{"formula": "WNi₈", "sg": "I4/mmm", "case": "+2.4% [100] uniaxial strain", "xc": "optB88-vdW", "average DOS within approximately ±0.2 eV of the Fermi level [states/eV per atom]": 1.179}
{"formula": "LiBa₄Nb₃O₁₂", "sg": "Im3̄m", "xc": "evGW@r2SCAN", "photon energy at which the absorption coefficient reaches 10 μm⁻¹ [eV]": 4.981, "reflectivity at 589 nm [%]": 12.92, "refractive index at 589 nm": 2.122, "589 nm extinction coefficient": 0.000, "refractive index at 193 nm": 2.345, "193 nm extinction coefficient": 0.857}
{"formula": "MnNiAl₂", "sg": "P4/mmm", "xc": "HSE06 hybrid DFT", "remark": "doubtful: the result may have an error that comes from the set-up or the analysis", "minimum optical phonon frequency ω_min at the Γ point (imaginary modes negative) [cm-1]": -239.3}
{"formula": "PtCuGaZn", "sg": "F-43m", "xc": "HSE06 hybrid DFT", "single-crystal elastic constant C44 [GPa]": 75.84, "ν_VRH": 0.413}
{"formula": "Lu2ScAuO6", "sg": "P-1", "xc": "r2SCAN meta-GGA", "photon energy at which the absorption coefficient reaches 10 μm⁻¹ [eV]": 2.895, "reflectivity at 589 nm [%]": 17.84, "refractive index at 589 nm": 2.463, "589 nm extinction coefficient": 0.000, "refractive index at 193 nm": 2.358, "193 nm extinction coefficient": 1.109}
{"formula": "ordered Cs₀.₅Na₀.₅MgP", "sg": "P4mm", "xc": "MACE-MPA-0 (machine-learned potential)", "single-crystal elastic constant C11 [GPa]": 66.18, "single-crystal elastic constant C12 [GPa]": 5.08, "single-crystal elastic constant C13 [GPa]": 8.64, "single-crystal elastic constant C33 [GPa]": 23.59, "single-crystal elastic constant C44 [GPa]": -0.53}
{"formula": "MoCo₄Pt", "sg": "F4̄3m", "case": "+3% equibiaxial strain in (001), other strain components zero", "xc": "GGA-PBEsol", "remark": "doubtful", "magnetic moment per atom [μB per atom]": 0.71}
{"formula": "Ni5In2Pb", "sg": "I4/mmm", "xc": "DFT-LDA", "average DOS within approximately ±0.2 eV of the Fermi level [states/eV per atom]": 0.633}
{"formula": "FeCo3Au3", "sg": "Cm", "case": "+3% uniaxial strain along [100], other dimensions held", "xc": "r2SCAN meta-GGA", "magnetic moment per atom [μB per atom]": 1.28}
{"formula": "CrCo2PdN", "sg": "P4/mmm", "case": "+2.4% uniaxial strain along [001], other dimensions held", "xc": "GGA-PBEsol", "reflectivity at 589 nm [%]": 59.57, "refractive index at 589 nm": 2.975, "589 nm extinction coefficient": 3.692, "refractive index at 193 nm": 1.268, "193 nm extinction coefficient": 2.197}
{"formula": "FeGaI₆", "sg": "Cm", "case": "2 GPa", "xc": "r2SCAN meta-GGA", "largest atomic spin magnetic moment [μ_B]": 3.595}
{"formula": "Cd₂Ga₂O₅", "sg": "R3m", "xc": "r2SCAN meta-GGA", "atomic volume [Å³/atom]": 12.7}
{"formula": "MoN", "sg": "Pnma", "xc": "WC", "average DOS within approximately ±0.4 eV of the Fermi level [states/eV per atom]": 0.412}
{"formula": "SnPb3SSe3", "sg": "I4mm", "xc": "MACE-MPA-0 (machine-learned potential)", "E_form [eV/atom]": -0.53}
{"formula": "Ta₂V₃Rh", "sg": "R3̄m", "xc": "GGA-PBEsol", "single-crystal elastic constant C33 [GPa]": 393.3, "single-crystal elastic constant C44 [GPa]": 85.71, "ν_VRH": 0.332, "aggregate compressional wave velocity VP [km/s]": 5.494, "speed of sound (shear waves, polycrystal) [km/s]": 2.755, "Debye temperature (elastic) [K]": 375.6}
{"formula": "Ga₅C₃N", "sg": "P6₃mc", "xc": "BEEF-vdW", "remark": "doubtful: the gap is so narrow that the bands may be inverted", "direction-averaged hole mass mh (harmonic mean) [m_e]": 0.379}